Computed values

r²SCAN gives crystalline HfN/HfO2, with 4.5 interfacial O atoms per nm² (remark: a learned potential made the glass; this method failed its lab check) an effective work function (EWF) of 3.784 eV. r²SCAN gives largely disordered CaNb on amorphous Al2O3 with 4.5 O/nm² between them (remark: a learned potential made the glass; this method failed its lab check) an effective work function (EWF) of 3.248 eV. r²SCAN gives Sb3Fe on amorphous SiO2 (remark: a learned potential made the glass) an effective work function (EWF) of 4.407 eV, a vacuum work function of the electrode cleaved from the insulator of 4.404 eV and an unrelaxed interfacial separation energy per unit area of 0.038 J m⁻². r²SCAN predicts that Mo3Ni on amorphous HfO2 (remark: a learned potential made the glass; this method failed a lab check: effective work function on HfO₂) has an effective work function (EWF) of 3.989 eV. r²SCAN gives crystalline MoWN2 on amorphous ZrO2 with 7 O/nm² between them (remark: a learned potential made the glass; this method failed its lab check) an effective work function (EWF) of 4.372 eV. r²SCAN gives crystalline Ni3Os/ZrO2 (remark: a learned potential made the glass; this method failed its lab check) an effective work function (EWF) of 4.655 eV. r²SCAN predicts that crystalline Ni3Ti/HfO2 (remark: a learned potential made the glass; this method failed its lab check) has an effective work function (EWF) of 4.045 eV. r²SCAN predicts that RhTc on amorphous HfO2 (remark: a learned potential made the glass; this method failed a lab check: effective work function on HfO₂) has an effective work function (EWF) of 4.335 eV.